As1 B1 O3 (R3, #146) | r2SCAN+rVV10 | crystal density: 3.33 g/cc | decomposition energy (negative if stable): 84 meV atom⁻¹ | cohesive energy (E<sub>coh</sub>): 5.44 eV per atom
C7 Ta5 Y3 (R3m, #160) | GGA-PBE | crystal density: 10.41 g/cc | decomposition energy (negative if stable): 45 meV atom⁻¹ | cohesive energy (E<sub>coh</sub>): 7.71 eV per atom | density of states at the Fermi energy: 0.31 per eV per atom
P2 Rb3 Sc1 (Ibam, #72) | r²SCAN | crystal density: 2.88 g/cc | decomposition energy (negative if stable): -42 meV atom⁻¹ | cohesive energy (E<sub>coh</sub>): 2.97 eV per atom
PbGeTeS (Pmn21) | GGA-PBE | crystal density: 6.52 g/cc | decomposition energy (negative if stable): 37 meV atom⁻¹ | cohesive energy (E<sub>coh</sub>): 3.34 eV per atom
cuprite Cu<sub>2</sub>O | r²SCAN | crystal density: 6.21 g/cc | cohesive energy (E<sub>coh</sub>): 4.03 eV per atom [experiment: density 6 g/cm³ (cubic), cohesive energy 3.8 eV per atom (heat of atomization of crystalline solid)]
PbFCl-type CaBrF (P4/nmm) | r2SCAN+rVV10 | crystal density: 3.89 g/cc | decomposition energy (negative if stable): -42 meV atom⁻¹ | cohesive energy (E<sub>coh</sub>): 4.86 eV per atom
Li2ReO3 (C2/m) | r²SCAN | crystal density: 7.92 g/cc | decomposition energy (negative if stable): 7 meV atom⁻¹ | cohesive energy (E<sub>coh</sub>): 5.16 eV per atom
GdCuGe (P63/mmc) | r²SCAN | crystal density: 8.29 g/cc | decomposition energy (negative if stable): -63 meV atom⁻¹ | cohesive energy (E<sub>coh</sub>): 4.65 eV per atom | density of states at the Fermi energy: 0.23 per eV per atom